First-principles data

crystal & system & method & remark & thermochemical threshold at 0 K [eV] \\
\hline
the gas-phase ion-pair formation e⁻ + CH2(SiH3)2 → CH2SiH3⁺ (rearranged) + SiH3⁻ + e⁻ & parent molecule: 1,3-disilapropane & r²SCAN-D4//ωB97X-D3(BJ) & not checked against measurements & 9.29 \\